DFT results

* W6MoN7 (space group P-6m2, hexagonal): PET-MAD-S 1.6 (machine-learned potential) elastic stiffness coefficient c44 86.94 GPa, Voigt-Reuss-Hill Poisson ratio ν_VRH 0.332
* HfMoCN (space group P3m1, trigonal): revPBE calculated E_g 0.00 eV
* MgZnCl4 (space group C2/m, monoclinic): PBE+D3 CBM effective mass 0.47 m0
* MgZnO2(11-20) surface (space group P3m1, trigonal), 9.8 Å thick film: rSCAN ionization potential 6.04 eV